DFT results

rhombohedral magnesium aluminum selenide MgAl2Se4 (space group R-3m, No. 166)
functional: HSEsol
formation energy: -1.12 eV per atom

monoclinic Bi3K3O18Ti4V2 (space group P2, No. 3)
functional: r2SCAN
formation energy: -2.55 eV per atom

trigonal As6CaSi4Zn2 (space group P312, No. 149)
functional: PBEsol
formation energy: -0.10 eV per atom

ZnIn2GeP4 (space group I-42m)
functional: r2SCAN
formation energy: -0.30 eV per atom

CaNb2O4 (space group Pbcm)
functional: r2SCAN
formation energy: -2.93 eV per atom

trigonal Al2Co2Fe4Si3Ti (space group P-3m1, No. 164)
functional: r2SCAN
formation energy: -0.43 eV per atom

monoclinic F13H8K6Mg7Na (space group Cm, No. 8)
functional: r2SCAN
formation energy: -2.35 eV per atom

rhombohedral indium tin molybdenum sulfide In2SnMoS2 (space group R-3m, No. 166)
functional: r²SCAN+rVV10
formation energy: -0.46 eV per atom

tetragonal manganese copper arsenide Mn3Cu2As3 (space group I4/mmm, No. 139)
functional: r2SCAN
formation energy: -0.28 eV per atom

rhombohedral ScB (scandium monoboride) (space group R-3m, No. 166)
functional: r²SCAN+rVV10
formation energy: -0.66 eV per atom

Tl3GeTe3 (space group R-3)
functional: optB88-vdW
formation energy: -0.21 eV per atom

orthorhombic strontium rhodium boride Sr2Rh5B4 (space group Cmmm, No. 65)
functional: PBEsol
formation energy: -0.36 eV per atom

AcPtPb (space group P-6m2)
functional: r²SCAN+rVV10
formation energy: -0.89 eV per atom

orthorhombic magnesium zinc telluride MgZnTe3 (space group Pnma, No. 62)
functional: r²SCAN+rVV10
formation energy: -0.60 eV per atom

trigonal CdGeSeSn3Te4 (space group P3m1, No. 156)
functional: r²SCANh
formation energy: -0.28 eV per atom

monoclinic iridium platinum phosphide Ir2Pt3P10 (space group P21/c, No. 14)
functional: HSEsol
formation energy: -0.91 eV per atom